SrAl₂TiO₆ (space group No. 155)
functional: DFT-PBEsol
energy of formation: -2.86 eV per atom

La₃Au₃Bi₄ (space group No. 220)
functional: DFT-r2SCAN
energy of formation: -0.95 eV per atom

Ca₂HfMoO₆ (space group No. 225)
functional: r2SCAN+rVV10
remark: doubtful: it includes the strain energy of another functional's geometry
energy of formation: -3.06 eV per atom

Al₈P₇As (space group No. 42)
functional: DFT-r2SCAN
energy of formation: -0.73 eV per atom

CaNiSnGe2 (space group I4mm)
functional: DFT-r2SCAN
remark: doubtful: it includes the strain energy of another functional's geometry
energy of formation: -0.37 eV per atom

Mo₄GaSiC₂ (space group No. 187)
functional: DFT-PBEsol
energy of formation: -0.21 eV per atom

K₂SiH₆ (space group No. 225)
functional: DFT-HSE06
energy of formation: -0.20 eV per atom

AlScPt₂Ga₂ (space group No. 164)
functional: RPA@r2SCAN
energy of formation: -0.84 eV per atom

Ir7Al3 (space group C2/m)
functional: DFT-r2SCAN
energy of formation: -0.52 eV per atom

In₃AlN₂P₂ (space group No. 8)
functional: optB88-vdW
remark: doubtful: it includes the strain energy of another functional's geometry
energy of formation: -0.23 eV per atom

KSrBi (space group No. 129)
functional: DFT (LDA)
energy of formation: -0.71 eV per atom

SrGeSb₂O₈ (space group No. 12)
functional: DFT-r2SCAN
energy of formation: -1.79 eV per atom

FeCSi (space group C2/m), spins ferromagnetic
functional: DFT-PBEsol
energy of formation: 0.17 eV per atom

Cd₃SiO (space group No. 74)
functional: DFT-r2SCAN
energy of formation: -0.17 eV per atom

RuIrCo (space group P3m1)
functional: optB88-vdW
remark: doubtful: it includes the strain energy of another functional's geometry
energy of formation: 0.04 eV per atom

CoNi (space group No. 62)
functional: PET-OMat-S (machine-learned potential)
energy of formation: -0.01 eV per atom

Y2Pt4In3 (space group P-3m1)
functional: AM05
remark: doubtful: it includes the strain energy of another functional's geometry
energy of formation: -0.74 eV per atom

Ir3Pb4 (space group R-3m)
functional: DFT (LDA)
remark: doubtful: it includes the strain energy of another functional's geometry
energy of formation: 0.37 eV per atom

TiSe₂ (space group No. 194)
functional: DFT (LDA)
remark: doubtful: it includes the strain energy of another functional's geometry
energy of formation: -1.00 eV per atom

PdPt2CoGe2 (space group P-6m2)
functional: DFT-HSE06
remark: doubtful: it includes the strain energy of another functional's geometry
energy of formation: -0.19 eV per atom

HfTeF2 (space group Pmmn)
functional: DFT-PBEsol
energy of formation: -2.43 eV per atom

CaZn7O8 (space group P3m1)
functional: DFT-HSE06
remark: doubtful: it includes the strain energy of another functional's geometry
energy of formation: -1.71 eV per atom

SrPb₃Ti₄O₁₂ (space group No. 38)
functional: MACE-MPA-0+D3(BJ) (machine-learned potential)
energy of formation: -2.74 eV per atom

Mg₃Y₄Ag (space group No. 123)
functional: PET-MAD-S 1.6 (machine-learned potential)
energy of formation: -0.17 eV per atom

YGe3 (space group Cmcm)
functional: AM05
remark: doubtful: it includes the strain energy of another functional's geometry
energy of formation: -0.52 eV per atom

Rb4TlH5 (space group R-3m)
functional: DFT-r2SCAN
energy of formation: -0.11 eV per atom

Ge₂ZrSnO₆ (space group No. 123)
functional: DFT-r2SCAN
energy of formation: -1.66 eV per atom

Cu₂HgGeSe₃Te (space group No. 39)
functional: DFT-PBEsol
energy of formation: -0.18 eV per atom

Zr₂Br₅Cl (space group No. 38)
functional: optB86b-vdW
remark: doubtful: it includes the strain energy of another functional's geometry
energy of formation: -1.74 eV per atom

AlBN₂ (space group No. 187)
functional: PET-OMat-S (machine-learned potential)
remark: doubtful: it includes the strain energy of another functional's geometry
energy of formation: -0.46 eV per atom

GeZrO₃ (space group No. 221)
functional: DFT-HSE06
energy of formation: -2.08 eV per atom

γ′-Ni3Al (space group Pm-3m)
functional: rSCAN
remark: doubtful: it includes the strain energy of another functional's geometry
energy of formation: -0.42 eV per atom
experiment: formation enthalpy = -36.6 kcal/mol (L1_2)